DFT results

* ZrTiCoPd (space group P4mm): DFT-PBEsol (remark: without LO-TO splitting) highest zone-center phonon frequency 264 cm-1
* orthorhombic K$_{2}$MgH$_{3}$F (space group Immm, #71): PET-MAD-S 1.6 (machine-learned potential) (remark: without LO-TO splitting) highest zone-center phonon frequency 1192 cm-1
* cubic CuZnAs (space group F$\bar{4}$3m, #216): DFT-PBEsol (remark: without LO-TO splitting) highest zone-center phonon frequency 196 cm-1
* tetragonal CaCuPtGe$_{2}$ (space group I$\bar{4}$m2, #119): PET-OMAD-S (machine-learned potential) (remark: without LO-TO splitting) highest zone-center phonon frequency 242 cm-1
* orthorhombic Co$_{5}$Pt$_{6}$Ni (space group Immm, #71): EAM (force field) (remark: without LO-TO splitting) highest zone-center phonon frequency 245 cm-1
* rhombohedral ordered InTe$_{0.5}$Se$_{0.5}$ (space group R$\bar{3}$m, #166): GAM (remark: without LO-TO splitting) highest zone-center phonon frequency 102 cm-1
* PbCd2SeTe2 (space group Cm): PET-OMat-S+D3(BJ) (machine-learned potential) (remark: without LO-TO splitting) highest zone-center phonon frequency 181 cm-1
* rhombohedral SrIrZn$_{2}$ (space group R$\bar{3}$m, #166): DFT-PBEsol (remark: without LO-TO splitting) highest zone-center phonon frequency 211 cm-1
* tetragonal WFe$_{5}$Al$_{4}$ (space group P4/mmm, #123): DFT-r2SCAN (remark: doubtful: it relaxed to a cell whose proportions differ from the given one's by over 8%; without LO-TO splitting) highest zone-center phonon frequency 369 cm-1
* tetragonal TaRuCu$_{2}$ (space group I4/mmm, #139): PET-MAD-S 1.6 (machine-learned potential) (remark: without LO-TO splitting) highest zone-center phonon frequency 236 cm-1
* tetragonal BaSn$_{2}$Ge$_{2}$ (space group I4/mmm, #139): PET-OMat-S (machine-learned potential) (remark: without LO-TO splitting) highest zone-center phonon frequency 129 cm-1
* Pb5SSe2Te2 (space group C2/m): PET-MAD-S 1.6 (machine-learned potential) (remark: without LO-TO splitting) highest zone-center phonon frequency 199 cm-1
* rhombohedral In$_{5}$Sn (space group R32, #155): SevenNet-l3i5 (machine-learned potential) (remark: doubtful: it relaxed to a cell whose proportions differ from the given one's by over 8%; without LO-TO splitting) highest zone-center phonon frequency 72 cm-1
* trigonal RaCd$_{2}$As$_{2}$ (space group P$\bar{3}$m1, #164): PET-MAD-S 1.6 (machine-learned potential) (remark: without LO-TO splitting) highest zone-center phonon frequency 154 cm-1
* Ti8Nb (space group I4/mmm): PET-OMAD-S (machine-learned potential) (remark: doubtful: it relaxed to a cell whose proportions differ from the given one's by over 8%; without LO-TO splitting) highest zone-center phonon frequency 244 cm-1
* Hf2Nb3C2N3 (space group C2/m): DFT-PBEsol (remark: without LO-TO splitting) highest zone-center phonon frequency 641 cm-1